| formula | space group | system | method | result |
|---|---|---|---|---|
| RuFe | Pm-3m | double counting: fixed, bands: pbesol, kelvin: 600 | PBEsol+DMFT at 600 K with a fixed double counting, paramagnetic | paramagnetic DMFT band gap 0.0 eV; DMFT long-time local moment along one axis in the paramagnetic state, maximum over sites 2.41 Bohr magnetons; largest instantaneous local magnetic moment along one axis from DMFT 2.69 Bohr magnetons |
| KBa5Hf4OsReO18 | P2/m | - | r2SCAN | maximum magnetic moment on an individual atom 1.29 Bohr magnetons; volume magnetization μ_0M 0.00 T; energy gain of the FM state over the most stable alternative spin configuration -95 meV per magnetic atom |